| formula | case | functional | length of the shortest bond between Pt and a carboxyl O of the ligand [Å] | max r(Pt–O) for bound carboxyl O [Å] | d(Pt–OH) [Å] | Pt–O_w bond distance [Å] |
|---|---|---|---|---|---|---|
| [Pt(C2O4)(OH)(H2O)]− in water | square planar, singlet, ligand bound by 2 carboxyl O; ligand, in any protonation state: oxalate | B3LYP-D4/C-PCM with no outer waters | 2.011 | 2.059 | 2.001 | 2.074 |